| compound | space group | case | functional | remark | result |
|---|---|---|---|---|---|
| bare Ru(0001) | - | reaction MoO2Cl2 → MoO2Cl* + Cl* at a full inhibitor layer of 3-hexyne (bound by hexyne → C6H9* + ½ H2; 3.2 per nm²), 1.57 nm² cell | r2SCAN+rVV10 | not checked against measurements | reaction energy with the products still adsorbed, referenced to the separated reactants -0.07 eV |
| CCHO(a) → HCO(a) + C(a) on the iridium (111) surface | - | - | rev-vdW-DF2 | not checked against measurements | energy of reaction with all species adsorbed separately -0.10 eV |
| a-InGaZnO (In:Ga:Zn = 5:1:6) | - | O atom (of a hydroxyl; neighbours In at 2.15 Å (which has 6 O), In at 2.19 Å (6 O), In at 2.37 Å (5 O); H at 0.971 Å; 0.97 Å from the defect) at interstitial H (charge +1; as a hydroxyl; nearest metals In at 2.6 Å, In at 2.6 Å, In at 2.7 Å, In at 2.8 Å and Zn at 3.5 Å) | HSE06 ΔSCF on r2SCAN geometries | a learned potential made the glass; includes a lasting rearrangement of the glass; without the cell's charged background, about 0.2 eV higher per unit of positive charge | O 1s core-level shift (CLS) from the mean O binding energy in the pristine film 1.86 eV |
| hydroxylated m-HfO2(-111) with terminal and bridging OH coverages of 2.3 and 2.3 nm⁻² | - | Si atom (in C3H7Cl2Si; bonded to C and 2 Cl, and to 2 O of the surface) of the adsorbed product of the step O-H* + Si(nPr)Cl3 → O-Si(nPr)Cl2* + HCl, at a coverage of 0.76/nm² | r2SCAN ΔSCF on r2SCAN+rVV10 geometries | not checked against measurements; the product may have lower forms | core-level Si 2p3/2 binding-energy shift (relative to Si bonded to C and 3 Cl in gaseous Si(nPr)Cl3) -2.02 eV; initial-state part of the Si 2p3/2 shift (relative to Si bonded to C and 3 Cl in gaseous Si(nPr)Cl3) -0.83 eV; final-state (screening) part of the Si 2p3/2 shift (relative to Si bonded to C and 3 Cl in gaseous Si(nPr)Cl3) -1.19 eV |
| WF6 + CH3OH → W(CH3O)F5 + HF (gas-phase protonolysis) | - | - | r2SCAN-D4//ωB97X-D3(BJ) | the same calculation in ωB97M-V missed its lab check on transition metals' reaction enthalpies | enthalpy change from reactants to products at 298 K -14.5 kJ/mol |
| B-doped layered hexagonal Al0.67Sc0.33N (8.33% of cation sites, layers held flat) | - | unstressed, disorder represented by a single Al28Sc16B4N48 quasirandom cell | HSE06 on r2SCAN+rVV10 geometries | not checked against measurements | relative energy with respect to the wurtzite phase 139.1 meV per formula unit |
| α-quartz SiO2(0001) with a surface concentration of geminal silanols of 9.7 × 10¹⁴ cm⁻² | - | ordered monolayer of the silanetriol C12H12O3Si (O-H* + R-Si(OH)3 → O-Si(OH)2R* + H2O, R = biphenyl-4-yl), molecules packed at 3.25 per nm², 2 to a cell | BEEF-vdW on rev-vdW-DF2 geometries | this kind of calculation missed its lab check; such changes were mostly too negative; the silanes aren't cross-linked | vacuum level shift ΔE_vac on coating, excluding band bending -1.02 eV |
| Si (Fd-3m) with Bi on 1.56% of the Si sites (7.7×10²⁰ cm⁻³) | - | periodic array of neutral dopants, at the undoped r2SCAN lattice, no spin-orbit coupling | LAK on r2SCAN geometries | not checked against measurements | valence-band shift ΔEv relative to the undoped crystal, aligned at the host cores -0.019 eV; remaining spectral weight at the top of the valence band 98 %; Bi character of the VBM 3.5 %; ΔE_CBM (doped minus undoped, host cores aligned) -0.094 eV; unfolded spectral weight of the conduction band minimum 85 %; bismuth character of the conduction band edge 6.5 % |
| undoped tetragonal HfO2 (P42/nmc) with charge-uncompensated vacancies on 3.12% of O sites | - | epitaxially matched to polar-phase (111) at -2% in-plane biaxial strain, oriented to minimize its own energy, Hf32O62 cell | r2SCAN+rVV10 | the tetragonal cell is distorted, and is tetragonal only on average | cell volume divided by the number of cation sites 33.70 Å3; average biaxial film stress σf (compressive negative) 2.4 GPa |
| cubic rhodium (Rh) | Fm-3m | substitutional Cu on the Rh site at the 1/2⟨110⟩ edge dislocation, slip vector 1/2⟨110⟩ on (111), line sense along ⟨112⟩, one defect per 9.3 Å of dislocation length | GGA-PBEsol | - | nearest-neighbor distance of Cu in the bulk 2.67 Å; Löwdin charge of Cu in the bulk 0.55 e |
| unimolecular decomposition of GeHF2(g) to GeF2(g) and H(g) | - | - | r2SCAN-D4//ωB97X-D3(BJ) | not checked against measurements | BDE at 0 K 1.15 eV |
| SiH3SiH2SiH2* → SiH2SiH2* + SiH3* on Si-terminated Mo3Si(110) | - | - | harmonic transition-state theory on optB88-vdW//rev-vdW-DF2 | the same calculation in rev-vdW-DF2 missed its lab check on barriers; an adsorbate has partly split | log10 of the forward rate constant in s⁻¹ at 200 °C 9.8; log10 of the forward rate constant in s⁻¹ at 300 °C 10.2; log10 of the forward rate constant in s⁻¹ at 400 °C 10.6 |
| SiH4 on the bare p(2×2)-reconstructed Si(100) surface with buckled dimers | - | molecular adsorption, coverage 0.85 nm⁻² | r2SCAN+rVV10 | at best metastable, as a reacted form is lower in r2SCAN+rVV10 | deformation energy of the surface 0.08 eV; distortion energy of the adsorbate, E_dist,ads 0.11 eV; interaction energy between the deformed adsorbate and the deformed surface -0.62 eV; nonlocal vdW term of the adsorption energy -0.19 eV; ZPE change on adsorption 0.03 eV; highest harmonic vibrational frequency of the adsorbate 2289 1/cm |
| electron-induced heterolytic cleavage of gas-phase LaCl into the La cation and the Cl anion | - | - | r2SCAN-D4//ωB97X-D3(BJ) | not checked against measurements; a ground state's spin is unsure; an atom's spin-orbit lowering may be too small | thermochemical reaction threshold ΔE(0 K) 7.07 eV |
| an isolated pair of neutral Li and Au atoms | - | lowest electronic state found, relative to the separate atoms | scalar-relativistic LDA | not checked against measurements | V(r = 1.5 Å) 0.586 eV; V(r = 1.6 Å) -0.926 eV; V(r = 1.8 Å) -2.639 eV |
| Ga-Sb bond breaking by HCl(aq) in GaSb modeled as a Ga(OH)2(H2O)-SbH2 cluster | - | route starting with metal binding of the new group, in 1 M pre-associated etchant with 3 extra explicit solvent waters | PBE0-D3(BJ)/SMD//B3LYP-D4 | this method missed its lab check; includes the metal's uptake of water; the metal may hold too few waters | Gibbs free energy change from the separated reactants to the product complex at 25 °C -24.8 kJ/mol |
| gaseous Mo(NtBu)2(NMe2) | - | name: bis(tert-butylimido)(dimethylamido)molybdenum | ωB97X-D3(BJ) | - | E_ZPE 9.174 eV |
| gas-phase reaction TeEt2 → TeHEt + C2H4 | - | - | transition-state theory on ωB97M-V//PBE0-D3(BJ) | not checked against measurements; spin-contaminated | log10[k∞(200 °C)/s⁻¹] -14.6; log10[k∞(300 °C)/s⁻¹] -9.6; log10[k∞(400 °C)/s⁻¹] -6.1 |
| Cu2O(100) with 5.6 bridging OH per nm² (a model of copper's native oxide) | - | reaction WCl5 → WCl4* + Cl* (with one of the surface's O pulled off it and onto the W, so that the unit has no bond to the surface), 1.43 nm² cell, gas at 10 Pa | transition-state theory on HSE06-D3(BJ)//r2SCAN+rVV10 | r2SCAN+rVV10 missed its lab check on sticking probabilities; a lower path may exist; a lower, reacted state exists; an electron probably moves on adsorption; includes a rearrangement of the surface; its electronic state is in doubt; other bonds change too; the product can fall back, so it assumes a further step that takes 1 s | log10 of the net turnover frequency in s⁻¹ at 150 °C, neglecting competing reactions 4.1; log10 of the net turnover frequency in s⁻¹ at 250 °C, neglecting competing reactions 4.1; log10 of the net turnover frequency in s⁻¹ at 350 °C, neglecting competing reactions 4.0; log10 of the net turnover frequency in s⁻¹ at 450 °C, neglecting competing reactions 3.9 |
| wurtzite gallium nitride | - | Ni interstitial defect, global-minimum configuration found for each charge state | HSE | not checked against measurements | formation enthalpy change ΔHf of the defect (q = +1, EF = E_VBM) at -1.5% hydrostatic volumetric strain 209 meV; formation enthalpy change ΔHf of the defect (q = +1, EF = E_VBM) at +1.5% hydrostatic volumetric strain -204 meV; strain-induced shift in formation energy under -2% in-plane biaxial strain on (001), q = +1, EF = E_VBM 493 meV; strain-induced shift in formation energy under +2% in-plane biaxial strain on (001), q = +1, EF = E_VBM -322 meV; change in defect formation energy at -1% strain under uniaxial stress along [100] for charge state +1, most favorable orientation, Fermi level at the VBM 99 meV; change in defect formation energy at +1% strain under uniaxial stress along [100] for charge state +1, most favorable orientation, Fermi level at the VBM -73 meV |
| the gas-phase reaction SiF3(OMe) → SiF3 + OMe | - | - | PBE0-D3(BJ) | - | reactant Si-O distance to the leaving group 1.596 Å; total Wiberg-Mayer bond order to the leaving ligand 0.83; relaxed force constant of the breaking bond 564 N/m; Bader charge of the leaving ligand in the reactant -0.79 e; electronic dissociation energy to frozen fragments 517 kJ/mol |
| theta-alumina | C2/m | O-site N, global-minimum configuration found for each charge state | r²SCAN | not checked against measurements | min eig(Pij), elastic dipole tensor, q = +1, EF − E_VBM = 0 (positive for expansion) -8.2 eV; intermediate principal value of the force dipole tensor (elastic dipole, positive for dilation of the crystal) in the +1 charge state, EF at the valence band top 6.7 eV; largest principal value of the elastic dipole tensor in charge state +1 with the Fermi level at the VBM (positive for lattice expansion) 11.8 eV |
| gas-phase dissociative electron attachment e⁻ + SiCpF → SiCp⁻ (rearranged) + F | - | - | ωB97M-V//ωB97X-D3(BJ) | not checked against measurements; a ground state's spin is unsure | thermochemical reaction threshold ΔE(0 K) 5.73 eV |
| CF adsorbed on bare TiN(100) | - | coverage 0.86 per nm², intact | r2SCAN+rVV10 | at best metastable, as a reacted form is lower in r2SCAN+rVV10 | shortest C-Ti bond length between adsorbate and surface 2.18 Å; shortest C-N bond length between adsorbate and surface 1.39 Å; maximum change in C–F bond length upon adsorption 0.151 Å |